Simulation summary

At the r²SCAN level, MnPd4Cu3 in P4/mmm shows a slope of ln(magnetic moment) vs. ln(volume) of 0.27 and a bulk modulus −V(∂P/∂V) of 163 GPa.

At the r2SCAN+U level, Cs11LiMn4O16 in I-42m shows a Vzz(Li) of 0.115 ×10²¹ V/m², a ηQ(Li) of 0.00, an abs(CQ) for Li of 0.111 MHz, a highest NQR transition frequency for Li of 0.056 MHz, a Vzz(Mn) of -0.47 ×10²¹ V/m² and a ηQ(Mn) of 0.43.

At the r²SCAN level, MnIn5 in I4/mcm shows a slope of ln(magnetic moment) vs. ln(volume) of 0.54 and a bulk modulus −V(∂P/∂V) of 45.9 GPa.

According to r²SCAN, Mo3Ga8 in C2/m has a number of electrons in occupied 4d states per Mo atom of 5.6, a mean energy of the filled molybdenum 4d states measured from the Fermi level of -2.17 eV, a number of electrons in occupied 4s states per Ga atom of 1.0, a mean energy of the filled gallium 4s states measured from the Fermi level of -6.76 eV, a number of electrons in occupied 4p states per Ga atom of 2.0 and a mean energy of the filled gallium 4p states measured from the Fermi level of -4.23 eV.

According to r²SCAN, Ba2Mg2Al15 in R-3m has a shear modulus of 34.0 GPa, an E of 86.0 GPa, a Poisson ratio of 0.26, a ρ of 3.17 g/cc, a bulk modulus −V(∂P/∂V) of 60.7 GPa and a universal anisotropy index A^U of 0.20.

According to r2SCAN shifted to the HSE06 gap + SOC, 6H-CdI2 in P-3m1 has an ordinary-ray index of refraction at a wavelength of 589 nm of 2.36 and a c-axis refractive index at 589 nm of 2.32. Experimentally, CdI2 (phase not stated) has a refractive index of 2.7 (at 600 nm).

According to r²SCAN, HfNiAl3 in Pnma has a Hf-5d N(EF) per eV per Hf atom of 0.89, a Ni-3d N(EF) per eV per Ni atom of 0.24 and an Al-3p N(EF) per eV per Al atom of 0.16.

At the r²SCAN level, Ca2AgSn8 in P4/mmm shows a ρ × λ (worst axis) of 18.4 ×10⁻¹⁶ Ω m².

According to r2SCAN+U+rVV10 shifted to the HSE06 gap, CsYFeCl6 in C2 has a refractive index in the long-wavelength limit of 1.66, an ε∞ of 2.77, a refractive index at 589 nm of 1.69, an optical birefringence (λ → ∞) of 0.012, a birefringence Δn at 589 nm of 0.014 and an Abbe number Vd of 38.

According to r²SCAN, Ba2PdPt3Sb4 in P-4m2 has an atomic volume of 24.4 A^3/atom.

According to r²SCAN, Cu2MnGe in P4/mmm has a Vzz(Cu) of -2.42 ×10²¹ V/m², a ηQ(Cu) of 0.20, an abs(CQ) for Cu of 12.9 MHz, a highest NQR transition frequency for Cu of 6.48 MHz, a Vzz(Mn) of -1.87 ×10²¹ V/m² and a ηQ(Mn) of 0.00.

According to r²SCAN, YFe2Al2B in P4/mmm has a mean Bader charge on yttrium atoms of 1.61 e, a mean Bader charge on iron atoms of -1.03 e, a mean Bader charge on aluminum atoms of 0.65 e and a mean Bader charge on boron atoms of -0.84 e.